First-principles data

Y2Pt3AlSi4 (space group P-4m2), neutral Pt antisite on the Y site, 30-atom cell, from the pure elements; r²SCAN-L (remark: doubtful: it includes the strain energy of another functional's geometry); formation energy: 3.1 eV
W2Mo3S6Se4 (space group Cm); r²SCAN+D3(BJ); lattice constant a: 15.79 Å; lattice constant b: 3.223 Å; lattice constant c: 11.21 Å; density: 6.781 g/cm³; mean distance to the nearest neighbour: 2.431 Å; β of the conventional cell: 92.08 °
Ag2CuVTe4 (space group P-42m), Cd substituting for Cu, 1 in 4; rMS-RPBEl (remark: doubtful: it includes the strain energy of another functional's geometry); substitution energy: 0.1 eV
PdTl2Cl6 (space group Fm-3m); MACE-MPA-0 (machine-learned potential); bulk modulus: 15 GPa